DFT results

When a free-standing (011) film of 12 cation layers cut from polar orthorhombic (Pca21) Hf0.5Zr0.5O2 (polar axis c, Hf and Zr in alternate planes, bare) is calculated with PBEsol on r2SCAN+rVV10 geometries (remark: not checked against measurements), the E(parent bulk) − E(monoclinic P21/c bulk) is 55.2 meV per cation. When a freestanding polar orthorhombic (Pmn2_1) HfO2 (011) slab with 5 cation layers (indices based on a 3.4 × 5.1 × 3.8 Å cell, 1 HF uptake on each face per 43 Å² cell, faces named relative to the as-cut polar direction) is calculated with one-shot HSE06 on r2SCAN+rVV10 orbitals and geometries (remark: not checked against measurements), the E(parent bulk) − E(monoclinic P21/c bulk) is 136.2 meV per cation. When a slab model of the orthorhombic Pca21 ZrO2 (011) surface (free-standing, 8 cation layers) (uncapped clean surfaces, c-axis polar) is calculated with r2SCAN+rVV10 (remark: not checked against measurements), the E(parent bulk) − E(monoclinic P21/c bulk) is 34.8 meV per cation.